Calculated properties

| Formula | Symmetry | System | measured | Method | Remark | Result |
|---|---|---|---|---|---|---|
| BiNbSe4 | P63/mmc | - | - | r2SCAN+rVV10 | the magnetic order is undecided | largest atomic moment 0.58 μB; magnetisation 0.00 T; size of the spin polarisation at Fermi level 0.00 %; lead of parallel spins over the best other order -1 meV per magnetic atom |
| InAlSn | P3 | - | - | r2SCAN meta-GGA | - | net moment 0.0 μB per atom |
| NiCoScF₇ | C2/m | - | - | r2SCAN+U | - | density 3.71 g/cm³; energy above competing phases 104 meV/atom |
| Li₃CuBeS₃ | Cm | - | - | AFQMC on cohesion (against r2SCAN) | - | correction by AFQMC to the cohesive energy 0.04 eV per atom |
| Ti₂ON₂ | P1 | - | - | r2SCANh | - | volume 10 Å³ per atom |
| Ag₂PdAl | P4/nmm | - | - | r2SCAN meta-GGA | - | net moment 0.0 μB per atom |
| GeSb₄Te₄ | P3̄m1 | - | - | r2SCAN+D4 | - | net moment 0.0 μB per atom |
| tin monoxide (SnO) | Pbca | - | SnO (P4/nmm): band gap = 0.7 eV | r2SCAN+rVV10 | - | calculated band gap 1.8 eV |
| Fe₃TaSe₅ | Pm | - | - | r2SCAN+rVV10 | - | largest atomic moment 3.03 μB; magnetisation 0.00 T; size of the spin polarisation at Fermi level 0.00 %; lead of parallel spins over the best other order -233 meV per magnetic atom |
| Si₂CO₆ | I4₁/a | - | - | r2SCAN+rVV10 | - | net moment 0.0 μB per atom |
| FeAlRh₂O₆ | R3 | - | - | r2SCAN+U | - | bulk modulus 235 GPa |
| CrZr₂AsSe₄ | C2/m | - | - | r2SCAN+rVV10 | - | volume 23 Å³ per atom |
| Pb₂Cd₄HfO₈(1 0 3) surface | I4/mmm | - | - | r2SCAN meta-GGA | - | surface energy 0.4 J/m² |
| Li₄CaSeI₄ | I4/mmm | - | - | r2SCAN meta-GGA | - | volume 28 Å³ per atom |
| CsNiO₂ | I4̄2d | - | - | r2SCAN meta-GGA | - | shear modulus 26 GPa; Young's modulus 69 GPa |
| Li₄OF₂ | R3̄m | - | - | r2SCAN meta-GGA | - | bulk modulus 69 GPa |
| chromium(II) orthosilicate (Cr₂SiO₄) | Fddd | - | - | r2SCAN+U+rVV10 | - | energy of formation -2.4 eV per atom |
| Co2TaTe2 | P2/m | no spin | - | r2SCAN+rVV10 | - | volume 19 Å³ per atom |
| ZrSnSiO₆ | C2/m | - | - | r2SCAN+rVV10 | - | energy of formation -2.9 eV per atom |
| NbPS | Immm | - | - | r2SCAN meta-GGA | - | shear modulus 84 GPa; Young's modulus 212 GPa |
| β-ytterbium disilicate | - | - | - | r2SCAN meta-GGA | - | energy of formation -3.3 eV per atom |
| Fe₆Al₂C | Fm3̄m | - | - | r2SCAN meta-GGA | - | shear modulus 55 GPa; Young's modulus 149 GPa |
| NiCr₂ZrO₆ | P1̄ | - | - | r2SCAN+U | - | volume 10 Å³ per atom |
| ZrIr₂Pt | P4/mmm | - | - | r2SCAN meta-GGA | - | density 17.78 g/cm³; energy above competing phases 9 meV/atom; cohesive energy 7.30 eV/atom; states at Fermi level 0.42 per eV per atom |